Calculated properties

Calculations on cubic HfNH (F-43m, cubic) with HSE06 yield a lattice constant a of 4.931 Å, a density of 10.72 g/cm³, a mean distance to the nearest neighbour of 2.135 Å and a shortest distance between two atoms of 2.135 Å.

With GW (G0W0@r2SCAN), we obtain for substitutional arsenic on the selenium site (AsSe) in monoclinic KGaSe2 (C2/c, monoclinic) (sublattice concentration 1/16) a calculated gap between filled and empty levels of 1.825 eV.

With r2SCAN, we obtain for neutral interstitial copper (Cu_i) in orthorhombic TaVO5 (Pmc21, orthorhombic) (vs. pure elements, 28 atoms/cell) a defect formation energy of 1.07 eV.

Calculations on the (001) facet of monoclinic AuCuSeS3 (P21/m, monoclinic) (15.3 Å slab) with HSE06 yield a calculated smallest direct gap of 1.750 eV.

Calculations on the (100) facet of monoclinic LiMgCl2Br (P21/m, monoclinic) (12.5 Å slab) with r2SCAN+rVV10 yield a surface energy of 0.35 J/m2.

Calculations on substitutional mercury on the indium site (HgIn) (site 2 of 2) in rhombohedral TlInBr3 (R3, rhombohedral) (sublattice concentration 1/6) with AM05 (remark: doubtful: the moment doesn't fit the electron count, so bands are partly filled on this k-mesh) yield a calculated widest gap near the Fermi level of 0.308 eV and a calculated gap between filled and empty levels of 0.000 eV.

Calculations on the (010) surface of In3Ga2AsSb4 (Cm) (8.9 Å film) with HSE06 yield an electron affinity of 3.72 eV.

With r2SCAN+SOC, we obtain for the (100) facet of orthorhombic HfMoGe (Pnma, orthorhombic) (13.9 Å slab) a work function of 3.24 eV.

With HSE06, we obtain for a neutral vacancy on the magnesium sublattice (VMg) in rhombohedral MgHgS2 (R-3m, rhombohedral) (cell size N_atoms = 28) a calculated widest gap near the Fermi level of 2.362 eV and a calculated gap between filled and empty levels of 0.000 eV.

With r2SCAN, we obtain for substitutional vanadium on the zirconium site (13-fold site) in tetragonal Zr3AgZn2 (P4/mmm, tetragonal) (sublattice concentration 1/12) a density of states within about 0.4 eV of the Fermi level of 0.807 states/eV per atom, a spin polarisation near the Fermi level of 2.51 % and a largest spin moment on one atom of 2.244 μB.

Calculations on InSn5Ge6Si4 (P1) (far pair) with PBEsol (remark: doubtful: the reference from which the result counts may be unsound) yield an interaction energy of the pair (negative for attraction) of 0.165 eV.

With LDA, we obtain for the (110) facet of cubic iron monosilicide (Pm-3m, cubic) (17.4 Å slab) a surface energy of 2.07 J/m2.

Calculations on substitutional platinum on the copper site (PtCu) in tetragonal MgTiCu4In2 (P4/mmm, tetragonal) (sublattice concentration 1/16) with GAM yield a density of states within about 0.4 eV of the Fermi level of 0.371 states/eV per atom.

With PBEsol, we obtain for Y3Rh2PdIn3 (P-62m) a density of states within about 0.2 eV of the Fermi level of 0.673 states/eV per atom.

Calculations on a 2D sheet of monoclinic Ta2W3S10 (Cm, monoclinic) (2-layer stack) with r2SCAN+D3(BJ) yield a work function of 5.92 eV.

Calculations on the (101) facet of tetragonal Ti6CBi2 (I4/mmm, tetragonal) (4.8 Å slab) with HSE06 (remark: doubtful) yield a calculated smallest direct gap of 0.497 eV.